Calculated properties

## Ag6ZnIn (R-3)
r²SCAN results
spectral extent of optical hyperbolicity: 0.00 eV
average interband ε₂ between 800 and 2500 nm: 23

## rhombohedral Ni2Zn3 (R-3m)
r²SCAN results
spectral extent of optical hyperbolicity: 0.00 eV
average interband ε₂ between 800 and 2500 nm: 36

## orthorhombic Pd5Cu2Au (Immm)
r²SCAN results
spectral extent of optical hyperbolicity: 0.00 eV
average interband ε₂ between 800 and 2500 nm: 47

## tetragonal FeCu4Zn5 (P4/mmm)
r²SCAN results
spectral extent of optical hyperbolicity: 0.00 eV
average interband ε₂ between 800 and 2500 nm: 23